First-principles data

Formula, Symmetry, Method, Plasma frequency [eV], √⟨v_F²⟩ [×10⁵ m/s], ρ0λ product [×10⁻¹⁶ Ω m²], "ωp,min [eV]", Maximum plasma energy ħω_p [eV], Resistivity × MFP along the best axis [×10⁻¹⁶ Ω m²]
orthorhombic Sn3Mg2Y, Cmmm, r2SCAN, 6.15, 9.56, 13.1, 5.16, 6.65, 11.8
hexagonal Ta2BP, P63/mmc, r2SCAN, 3.29, 5.28, 25.7, 3.00, 3.78, 23.5